formula	system	theory	remark	result
amorphous HfO2 with a surface OH density of 6.7 nm⁻²	surface Hf atom (bonded to 6 O, and to Cl of the adsorbate; 1.4 Å below the adsorbate-free surface's top heavy atom) beside intact adsorbed SiMeCl3, coverage 0.84 per nm²	r2SCAN ΔSCF on r2SCAN+rVV10 geometries	its lab check passed, but had no case like this; one small patch, and a learned potential made the glass; its calibration, in a metal, may not carry over; at best metastable, as a reacted form is lower; a bond of the surface opens; less sure for a transition metal in a compound	Hf 4f7/2 core-level binding energy (CLBE, from the surface's pre-adsorption vacuum level, aligned to one measured peak) 21.25 eV
OH-terminated α-quartz SiO2(0001) (geminal silanols, 9.7 OH/nm²)	etch step (*O)2SiF2 + HCl(g) + H2O(g) → (*O)SiClF2 + *OH + H2O(g) (HCl breaking the Si-O back bond, with H2O as the proton's relay), 1.44 nm² cell	transition-state theory on RPBE//r2SCAN+rVV10	r2SCAN+rVV10 missed its lab check on barriers; a higher saddle may lie on the way; a proton is already shared or passed in the adsorbed state; the saddle covers only a later part of the step	log₁₀ of the surface reaction rate constant k (s⁻¹) from the adsorbed state at 25 °C -25.0; log₁₀ of the surface reaction rate constant k (s⁻¹) from the adsorbed state at 250 °C -9.1